DFT results

| Formula | Symmetry | Case | Method | Remark | Result |
|---|---|---|---|---|---|
| L12 CrPt3 | Pm-3m | Ag substituting for Cr, 1 in 8 | LDA (VWN) | - | density of electronic states g(E) within roughly 0.4 eV on either side of the Fermi level 1.138 states/eV per atom; spin polarisation near the Fermi level 54.56 %; highest spin moment of any atom 2.606 μB |
| La$_{8}$Al$_{2}$Sb$_{2}$Se$_{3}$S | C2/m, monoclinic | - | HSE12s | - | density of electronic states g(E) within roughly 0.4 eV on either side of the Fermi level 0.391 states/eV per atom |
| Ta3Nb2 | I4/mmm | Sc substituting for Ta (next to 4 Nb and 4 Ta), 1 in 15 | r²SCAN | - | density of electronic states g(E) within roughly 0.4 eV on either side of the Fermi level 1.319 states/eV per atom |
| Ta2V3Mo | R-3m | Cr substituting for V, 1 in 12 | HSE | doubtful: the average over energy may be far from the value at the Fermi level itself, and can even change the other way | density of electronic states g(E) within roughly 0.4 eV on either side of the Fermi level 0.322 states/eV per atom |
| In$_{4}$N$_{2}$PAs | R3m, rhombohedral | S-for-N substitution ($\mathrm{S_{N}}$) (site 2 of 2), site fraction 1/8 | r²SCAN+SOC | - | density of electronic states g(E) within roughly 0.4 eV on either side of the Fermi level 0.096 states/eV per atom |
| HfNbTa6C4 | Cm | - | GGA-PBEsol | - | density of electronic states g(E) within roughly 0.4 eV on either side of the Fermi level 0.442 states/eV per atom; ΔE$_{mix}$ vs. C2/m NbTa$_{3}$C$_{2}$ and C2/m HfTa$_{3}$C$_{2}$ -5.966 meV atom⁻¹ |
| ZrNiAl | P$\bar{6}$2m, hexagonal | Sc-for-Zr substitution ($\mathrm{Sc_{Zr}}$), site fraction 1/9 | GGA-PBEsol | - | density of electronic states g(E) within roughly 0.4 eV on either side of the Fermi level 0.571 states/eV per atom |
| Fe$_{10}$O$_{11}$ | P$\bar{1}$, triclinic | Os-for-Fe substitution ($\mathrm{Os_{Fe}}$) (site 3 of 5), site fraction 1/20 | GGA-PBEsol | not the ground state | density of electronic states g(E) within roughly 0.4 eV on either side of the Fermi level 0.650 states/eV per atom; spin polarisation near the Fermi level -53.37 %; net magnetic moment of the simulation cell (spin only) 79.61 μB; highest spin moment of any atom 3.611 μB |
| Sr$_{6}$IrRh | Amm2, orthorhombic | neutral Sr monovacancy ($\mathrm{V_{Sr}}$) (site 1 of 4), 24 atoms per supercell | GGA-PBEsol | - | density of electronic states g(E) within roughly 0.4 eV on either side of the Fermi level 0.614 states/eV per atom |
| Nb$_{2}$MoWSe$_{8}$ | Pm, monoclinic | - | r²SCAN+D3(BJ) | - | density of electronic states g(E) within roughly 0.4 eV on either side of the Fermi level 0.394 states/eV per atom |
| Sn$_{3}$Ge$_{11}$ | R3m, rhombohedral | neutral Ge monovacancy ($\mathrm{V_{Ge}}$) (site 7 of 11), 42 atoms per supercell | HSE | - | density of electronic states g(E) within roughly 0.4 eV on either side of the Fermi level 0.149 states/eV per atom |
| ThSi2-type YSi$_{2}$ | I4$_{1}$/amd, tetragonal | Ta-for-Y substitution ($\mathrm{Ta_{Y}}$), doped with 25% tantalum | HSE | - | density of electronic states g(E) within roughly 0.4 eV on either side of the Fermi level 0.299 states/eV per atom |